Calculated properties

MnC₄N₆ in P4₂/mnm, No. 136
functional: DFT (r2SCAN)
formation energy per atom: 0.18 eV atom⁻¹

Cs₂BiPuO₆ in Fm-3m, No. 225
functional: r²SCAN+U
formation energy per atom: -2.00 eV atom⁻¹

Li₂HgSiTe₄ in I-42m, No. 121
functional: r²SCAN+rVV10
formation energy per atom: -0.51 eV atom⁻¹

CuC₄N₁₀H₁₀Cl₂ in P-1, No. 2
functional: r²SCAN+rVV10
formation energy per atom: -0.11 eV atom⁻¹

VCoPt₃ in C2/c, No. 15
functional: DFT (r2SCAN)
formation energy per atom: -0.39 eV atom⁻¹

Sr3V5S11 in C2/c
functional: DFT (r2SCAN)
formation energy per atom: -1.57 eV atom⁻¹

Ho₃ONSe₂ in C2/m, No. 12
functional: DFT (r2SCAN)
formation energy per atom: -2.62 eV atom⁻¹

Ba₂SnGeN in P2₁/m, No. 11
functional: r²SCAN+rVV10
formation energy per atom: -0.77 eV atom⁻¹

Sc₄CoRh₂ in R-3m, No. 166
functional: DFT (r2SCAN)
formation energy per atom: -0.64 eV atom⁻¹

BiCrUO₆ in P-31c, No. 163
functional: r²SCAN+U
formation energy per atom: -2.44 eV atom⁻¹

SrVSeO6 in P-31c
functional: DFT (r2SCAN)
formation energy per atom: -2.01 eV atom⁻¹

CrPt₅ in Cmmm, No. 65
functional: DFT (r2SCAN)
formation energy per atom: -0.24 eV atom⁻¹

Ra₄AsBr₄ in C2/m, No. 12
functional: r²SCAN+rVV10
formation energy per atom: -1.95 eV atom⁻¹

AgCuNiF6 in P-1
functional: r²SCAN+U
formation energy per atom: -1.82 eV atom⁻¹

Sr₁₀Mg₅W₄MoO₃₀ in P-1, No. 2
functional: DFT (r2SCAN)
formation energy per atom: -3.00 eV atom⁻¹

Ni₂TiTe₃ in P2₁/m, No. 11
functional: r²SCAN+rVV10
formation energy per atom: -0.51 eV atom⁻¹

Sr₃Cu₃Ga in C2/m, No. 12
functional: DFT (r2SCAN)
formation energy per atom: -0.14 eV atom⁻¹

La₃Ni₃Zn in Cmcm, No. 63
functional: DFT (r2SCAN)
formation energy per atom: -0.30 eV atom⁻¹

ZrTiSn in I4/mmm, No. 139
functional: DFT (r2SCAN)
formation energy per atom: -0.53 eV atom⁻¹

Cs2NaLuI6 in Fm-3m
functional: r²SCAN+rVV10
formation energy per atom: -1.65 eV atom⁻¹

SrAg₂ZrCl₈ in P-1, No. 2
functional: r²SCAN+rVV10
formation energy per atom: -1.81 eV atom⁻¹

Zr3BN in Cmcm
functional: DFT (r2SCAN)
formation energy per atom: -1.07 eV atom⁻¹

PdCuSn4 in I4/mcm
functional: DFT (r2SCAN)
formation energy per atom: -0.04 eV atom⁻¹

BaAg₂F₅ in C2/m, No. 12
functional: r²SCAN+rVV10
formation energy per atom: -2.35 eV atom⁻¹

Cu₇GaAl₄ in P-1, No. 2
functional: DFT (r2SCAN)
formation energy per atom: -0.18 eV atom⁻¹

NaCu₃VS₄ in P-43m, No. 215
functional: DFT (r2SCAN)
formation energy per atom: -0.75 eV atom⁻¹

YSc₂MgPt₂ in P-3m1, No. 164
functional: DFT (r2SCAN)
formation energy per atom: -0.97 eV atom⁻¹

CsTiVBr₆ in C2, No. 5
functional: r²SCAN+U+rVV10
formation energy per atom: -1.48 eV atom⁻¹

Mg₂InAl in I4/mmm, No. 139
functional: DFT (r2SCAN)
formation energy per atom: -0.05 eV atom⁻¹

C₁₀H₁₀K₂O₈S₂ in P2₁/c, No. 14
functional: r²SCAN+rVV10
formation energy per atom: -0.73 eV atom⁻¹

La₅InSe₈ in I-4, No. 82
functional: r²SCAN+rVV10
formation energy per atom: -2.13 eV atom⁻¹

Ce₃NiPt₂In₃ in P-62m, No. 189
functional: DFT (r2SCAN)
formation energy per atom: -0.90 eV atom⁻¹